DFT results

A15 Mo3Sn (Pm-3n, no. 223), r²SCAN geometry by LAK -> ballistic conductance per area (across the (001) plane) 0.772 ×10¹⁵ S/m², ballistic conductance per area (across the (110) plane) 0.755 ×10¹⁵ S/m², ballistic conductance per area (across the (111) plane) 0.758 ×10¹⁵ S/m²
LaNiSn2 (Cmcm, no. 63), relaxed using the r2SCAN functional, a the shortest axis and b the longest by HSE06 -> ballistic conductance per area (across the (111) plane) 0.437 ×10¹⁵ S/m²
HfNiSi (Pnma, no. 62), geometry optimized at the r²SCAN level, axis convention b < a < c by HSE06 (remark: its Fermi surface is small, so slight doping could change this greatly) -> ballistic conductance per area (across the (111) plane) 0.0557 ×10¹⁵ S/m²
BaPd2Sb2 (P4/nmm, no. 129), r²SCAN geometry by HSE06 -> ballistic conductance per area (across the (001) plane) 0.166 ×10¹⁵ S/m², ballistic conductance per area (across the (100) plane) 0.528 ×10¹⁵ S/m², ballistic conductance per area (across the (110) plane) 0.524 ×10¹⁵ S/m², ballistic conductance per area (across the (101) plane) 0.491 ×10¹⁵ S/m², ballistic conductance per area (across the (111) plane) 0.503 ×10¹⁵ S/m²
CsCu4S3 (P4/mmm), r2SCAN structure by r2SCAN+SOC -> ballistic conductance per area (across the (001) plane) 0.0593 ×10¹⁵ S/m², ballistic conductance per area (across the (100) plane) 0.306 ×10¹⁵ S/m², ballistic conductance per area (across the (110) plane) 0.283 ×10¹⁵ S/m², ballistic conductance per area (across the (101) plane) 0.286 ×10¹⁵ S/m², ballistic conductance per area (across the (111) plane) 0.274 ×10¹⁵ S/m²
delta-HfN by PBEsol (remark: not checked against measurements) -> ballistic conductance per area (across the (001) plane) 1.08 ×10¹⁵ S/m², ballistic conductance per area (across the (110) plane) 1.18 ×10¹⁵ S/m², ballistic conductance per area (across the (111) plane) 1.21 ×10¹⁵ S/m², ballistic conductance per area (mean over all planes) 1.16 ×10¹⁵ S/m²
Ru3Al2B2 (Cmmm), r2SCAN structure, axes c < a < b by r2SCAN+SOC -> ballistic conductance per area (across the (111) plane) 0.548 ×10¹⁵ S/m²
Bi2Te3-type In2Te3, r²SCAN geometry by PBEsol (remark: without dispersion, so weakly bound layers or chains may lie too far apart) -> ballistic conductance per area (across the (0001) plane) 0.213 ×10¹⁵ S/m², ballistic conductance per area (across the (10-10) plane) 0.132 ×10¹⁵ S/m², ballistic conductance per area (across the (11-20) plane) 0.131 ×10¹⁵ S/m², ballistic conductance per area (across the (10-11) plane) 0.135 ×10¹⁵ S/m²
BaPt2 (Fd-3m, no. 227), r²SCAN geometry by HSE06 -> ballistic conductance per area (across the (001) plane) 0.255 ×10¹⁵ S/m², ballistic conductance per area (across the (110) plane) 0.255 ×10¹⁵ S/m², ballistic conductance per area (across the (111) plane) 0.250 ×10¹⁵ S/m²
TiAs (P63/mmc, no. 194), r²SCAN geometry by r2SCAN+SOC -> ballistic conductance per area (across the (0001) plane) 0.249 ×10¹⁵ S/m², ballistic conductance per area (across the (10-10) plane) 0.330 ×10¹⁵ S/m², ballistic conductance per area (across the (11-20) plane) 0.339 ×10¹⁵ S/m², ballistic conductance per area (across the (10-11) plane) 0.327 ×10¹⁵ S/m²
YHg (Pm-3m, no. 221), r²SCAN geometry by r2SCAN -> ballistic conductance per area (across the (001) plane) 0.527 ×10¹⁵ S/m², ballistic conductance per area (across the (110) plane) 0.604 ×10¹⁵ S/m², ballistic conductance per area (across the (111) plane) 0.628 ×10¹⁵ S/m²
Mo5Ge3C (P63/mcm), r2SCAN structure by r2SCAN -> ballistic conductance per area (across the (0001) plane) 0.681 ×10¹⁵ S/m², ballistic conductance per area (across the (10-10) plane) 0.368 ×10¹⁵ S/m², ballistic conductance per area (across the (11-20) plane) 0.373 ×10¹⁵ S/m², ballistic conductance per area (across the (10-11) plane) 0.575 ×10¹⁵ S/m²
HfOsSi (Ima2, no. 46), r2SCAN-relaxed structure, c < a < b by r2SCAN -> ballistic conductance per area (across the (111) plane) 0.248 ×10¹⁵ S/m²
vasilite (Pd16S7), r²SCAN geometry by r2SCAN+SOC -> ballistic conductance per area (across the (001) plane) 0.253 ×10¹⁵ S/m², ballistic conductance per area (across the (110) plane) 0.252 ×10¹⁵ S/m², ballistic conductance per area (across the (111) plane) 0.249 ×10¹⁵ S/m²
YCu2Ge2 (I4/mmm, no. 139), r²SCAN geometry by PBEsol -> ballistic conductance per area (across the (001) plane) 0.454 ×10¹⁵ S/m², ballistic conductance per area (across the (100) plane) 0.434 ×10¹⁵ S/m², ballistic conductance per area (across the (110) plane) 0.422 ×10¹⁵ S/m², ballistic conductance per area (across the (101) plane) 0.440 ×10¹⁵ S/m², ballistic conductance per area (across the (111) plane) 0.426 ×10¹⁵ S/m²
δ-Ni5Ga3, r2SCAN-relaxed structure, c < a < b by HSE06 -> ballistic conductance per area (across the (111) plane) 0.569 ×10¹⁵ S/m²
alpha-MoSi2 (I4/mmm, no. 139), r²SCAN geometry by LAK -> ballistic conductance per area (across the (001) plane) 0.103 ×10¹⁵ S/m², ballistic conductance per area (across the (100) plane) 0.0995 ×10¹⁵ S/m², ballistic conductance per area (across the (110) plane) 0.104 ×10¹⁵ S/m², ballistic conductance per area (across the (101) plane) 0.113 ×10¹⁵ S/m², ballistic conductance per area (across the (111) plane) 0.110 ×10¹⁵ S/m²
Pd3Ga7 (Im-3m, no. 229), r²SCAN geometry by PBEsol -> ballistic conductance per area (across the (001) plane) 0.453 ×10¹⁵ S/m², ballistic conductance per area (across the (110) plane) 0.419 ×10¹⁵ S/m², ballistic conductance per area (across the (111) plane) 0.430 ×10¹⁵ S/m²
LaZn4 (Cmcm, no. 63), r2SCAN-relaxed structure, c < a < b by LAK -> ballistic conductance per area (across the (111) plane) 0.445 ×10¹⁵ S/m²
In (I4/mmm, no. 139), r²SCAN geometry by HSE06 -> ballistic conductance per area (across the (001) plane) 1.08 ×10¹⁵ S/m², ballistic conductance per area (across the (100) plane) 0.975 ×10¹⁵ S/m², ballistic conductance per area (across the (110) plane) 1.04 ×10¹⁵ S/m², ballistic conductance per area (across the (101) plane) 1.02 ×10¹⁵ S/m², ballistic conductance per area (across the (111) plane) 1.03 ×10¹⁵ S/m²
CaSn (Cmcm, no. 63), r2SCAN-relaxed structure, c < a < b by HSE06 -> ballistic conductance per area (across the (001) plane) 0.260 ×10¹⁵ S/m², ballistic conductance per area (across the (100) plane) 0.223 ×10¹⁵ S/m², ballistic conductance per area (across the (010) plane) 0.180 ×10¹⁵ S/m², ballistic conductance per area (across the (110) plane) 0.227 ×10¹⁵ S/m², ballistic conductance per area (across the (101) plane) 0.256 ×10¹⁵ S/m², ballistic conductance per area (across the (011) plane) 0.251 ×10¹⁵ S/m²
Ca2Cu2Ga (Immm, no. 71), r2SCAN-optimized geometry with lattice parameters a < b < c by PBEsol -> ballistic conductance per area (across the (001) plane) 0.271 ×10¹⁵ S/m², ballistic conductance per area (across the (100) plane) 0.575 ×10¹⁵ S/m², ballistic conductance per area (across the (010) plane) 0.475 ×10¹⁵ S/m², ballistic conductance per area (across the (110) plane) 0.584 ×10¹⁵ S/m², ballistic conductance per area (across the (101) plane) 0.555 ×10¹⁵ S/m², ballistic conductance per area (across the (011) plane) 0.426 ×10¹⁵ S/m²
ZrPdSi (Pnma, no. 62), geometry optimized at the r²SCAN level, axis convention b < a < c by r2SCAN+SOC (remark: its Fermi surface is small, so slight doping could change this greatly) -> ballistic conductance per area (across the (001) plane) 0.0425 ×10¹⁵ S/m², ballistic conductance per area (across the (100) plane) 0.0443 ×10¹⁵ S/m², ballistic conductance per area (across the (010) plane) 0.0573 ×10¹⁵ S/m², ballistic conductance per area (across the (110) plane) 0.0557 ×10¹⁵ S/m², ballistic conductance per area (across the (101) plane) 0.0429 ×10¹⁵ S/m², ballistic conductance per area (across the (011) plane) 0.0546 ×10¹⁵ S/m²
LuCuAs2 (P4/nmm, no. 129), r²SCAN geometry by HSE06 -> ballistic conductance per area (across the (001) plane) 0.0735 ×10¹⁵ S/m², ballistic conductance per area (across the (100) plane) 0.505 ×10¹⁵ S/m², ballistic conductance per area (across the (110) plane) 0.434 ×10¹⁵ S/m², ballistic conductance per area (across the (101) plane) 0.470 ×10¹⁵ S/m², ballistic conductance per area (across the (111) plane) 0.419 ×10¹⁵ S/m²
BaAlGe (P-6m2, no. 187), r²SCAN geometry by r2SCAN (remark: the lattice has imaginary phonons at 295 K in one or more functionals) -> ballistic conductance per area (across the (0001) plane) 0.211 ×10¹⁵ S/m², ballistic conductance per area (across the (10-10) plane) 0.381 ×10¹⁵ S/m², ballistic conductance per area (across the (11-20) plane) 0.377 ×10¹⁵ S/m², ballistic conductance per area (across the (10-11) plane) 0.338 ×10¹⁵ S/m²
BaMgGe (P4/nmm, no. 129), r²SCAN geometry by PBEsol -> ballistic conductance per area (across the (001) plane) 0.0439 ×10¹⁵ S/m², ballistic conductance per area (across the (100) plane) 0.0724 ×10¹⁵ S/m², ballistic conductance per area (across the (110) plane) 0.0710 ×10¹⁵ S/m², ballistic conductance per area (across the (101) plane) 0.0654 ×10¹⁵ S/m², ballistic conductance per area (across the (111) plane) 0.0682 ×10¹⁵ S/m²
SrAl2Ge2 (P-3m1, no. 164), r²SCAN geometry by r2SCAN+SOC (remark: its Fermi surface is small, so slight doping could change this greatly; it has a gap, or nearly one, in some functional, so may be no metal) -> ballistic conductance per area (across the (0001) plane) 0.0185 ×10¹⁵ S/m², ballistic conductance per area (across the (10-10) plane) 0.0337 ×10¹⁵ S/m², ballistic conductance per area (across the (11-20) plane) 0.0339 ×10¹⁵ S/m², ballistic conductance per area (across the (10-11) plane) 0.0321 ×10¹⁵ S/m²
W3CoB3 (Cmcm, no. 63), r2SCAN-optimized geometry with lattice parameters a < b < c by LAK -> ballistic conductance per area (across the (001) plane) 0.509 ×10¹⁵ S/m², ballistic conductance per area (across the (100) plane) 0.433 ×10¹⁵ S/m², ballistic conductance per area (across the (010) plane) 0.333 ×10¹⁵ S/m², ballistic conductance per area (across the (110) plane) 0.426 ×10¹⁵ S/m², ballistic conductance per area (across the (101) plane) 0.441 ×10¹⁵ S/m², ballistic conductance per area (across the (011) plane) 0.417 ×10¹⁵ S/m²
LaRe2Si2 (Imma), r2SCAN structure, axes a < b < c by r2SCAN+SOC -> ballistic conductance per area (across the (111) plane) 0.261 ×10¹⁵ S/m²
cubic SiP2, r²SCAN geometry by PBEsol -> ballistic conductance per area (across the (001) plane) 0.243 ×10¹⁵ S/m², ballistic conductance per area (across the (110) plane) 0.257 ×10¹⁵ S/m², ballistic conductance per area (across the (111) plane) 0.261 ×10¹⁵ S/m²
CaPtSb (Pnma), r2SCAN structure, axes b < a < c by HSE06 -> ballistic conductance per area (across the (001) plane) 0.326 ×10¹⁵ S/m², ballistic conductance per area (across the (100) plane) 0.335 ×10¹⁵ S/m², ballistic conductance per area (across the (010) plane) 0.511 ×10¹⁵ S/m², ballistic conductance per area (across the (110) plane) 0.461 ×10¹⁵ S/m², ballistic conductance per area (across the (101) plane) 0.330 ×10¹⁵ S/m², ballistic conductance per area (across the (011) plane) 0.473 ×10¹⁵ S/m²
ScNi2In (Fm-3m), r2SCAN structure by LAK -> ballistic conductance per area (across the (001) plane) 0.719 ×10¹⁵ S/m², ballistic conductance per area (across the (110) plane) 0.814 ×10¹⁵ S/m², ballistic conductance per area (across the (111) plane) 0.877 ×10¹⁵ S/m²